First-principles data

compound; symmetry; functional; formation energy [eV/atom]; experimental value
tetragonal Ca-Ag-Al compound Ca5AgAl2; I4/mcm; r2SCAN; -0.20; -
orthorhombic Pb2O3 (lead sesquioxide); Pmn2_1; r2SCAN; -1.01; Pb2O3 (P21/c): formation enthalpy = -491.7 kJ/mol, or -1.019 eV/atom (298 K)
hexagonal Sr-Au-Zn compound SrAu2Zn3; P6/mmm; r2SCAN; -0.46; -
hexagonal sodium silver gold telluride (Na2AgAuTe2); P-6m2; r²SCAN+rVV10; -0.58; -